Formula & System & lab value & Theory & Result \\
\hline
ramsdellite-type TiO$_{2}$ & Ce on the Ti site, 1 in 8 & undoped TiO2 (phase not stated): band gap 3.2 eV (pure) & LDA & calculated largest E$_{g}$ near the Fermi energy 2.175 eV; calculated highest occupied to lowest unoccupied eigenvalue gap 2.175 eV \\
CaScTaIr$_2$ & (100)-oriented film, about 9 Å thick, with Ru for the outermost Ir & - & LDA & density of states within about 0.2 eV of the Fermi energy 0.818 states/eV per atom \\